## a 3-atom Cu cluster on hydroxylated α-Al2O3(0001), with 15.3 bridging OH per nm², lowest form found, unreacted with the surface
r2SCAN+rVV10 results
remark: this method missed its lab check
cluster binding energy per atom vs. separated adatoms on the surface (positive = bound): 0.90 eV
energy per atom above the bulk-metal reference: 2.13 eV
binding energy per atom relative to free atoms (positive = bound): 2.00 eV

## a 2-atom Ag cluster on a free monolayer of MoS2, with one top S in 16 missing, lowest form found, unreacted with the surface
DFT-PBEsol results
remark: the same calculation in r2SCAN+rVV10 missed its lab check; each separated part has a vacancy of its own; a much lower form may have been missed; the flat form isn't level
cluster binding energy per atom vs. separated adatoms on the surface (positive = bound): -0.68 eV
single-atom removal energy, referenced to an isolated adatom on the surface: -1.37 eV

## 6-atom Mn nucleus on a W(110) substrate, lowest total energy among the structures sampled, no cluster-surface reaction
DFT-PBEsol results
remark: the same calculation in r2SCAN+rVV10 missed its lab check
cluster binding energy per atom vs. separated adatoms on the surface (positive = bound): 0.38 eV
single-atom removal energy, referenced to an isolated adatom on the surface: 0.58 eV
binding energy per atom relative to free atoms (positive = bound): 4.29 eV
energy required to break up into separate 4- and 2-atom clusters on the surface: 0.89 eV
energy required to break up into separate 3- and 3-atom clusters on the surface: 0.80 eV

## 5-atom Au nucleus on a Rh(111) substrate, lowest total energy among the structures sampled, no cluster-surface reaction
r2SCAN+rVV10 results
remark: this method missed its lab check; a larger cell may hold a lower, longer shape; the slab's magnetism may be an artefact
cluster binding energy per atom vs. separated adatoms on the surface (positive = bound): 0.26 eV
single-atom removal energy, referenced to an isolated adatom on the surface: 0.48 eV
energy per atom above the bulk-metal reference: 0.09 eV
binding energy per atom relative to free atoms (positive = bound): 3.73 eV
energy required to break up into separate 3- and 2-atom clusters on the surface: 0.60 eV